Calculated properties

DFT-r2SCAN predicts that interstitial N at the coincidence interface of Al3Sc(111) with N-terminated wurtzite AlN(000-1) (solute coverage 1 atom per 1.16 nm², 4:13 coincidence cell, 13.9° rotation, AlN strained 3.2% and 3.2%) (remark: not checked against measurements; an idealized interface, with no sites tried inside the AlN; the fracture surfaces are metastable; the conductor would break within itself first) has a fracture-surface segregation energy of an interstitial solute relative to bulk Al3Sc, solute on the Al3Sc side (negative if bound) of -1.20 eV.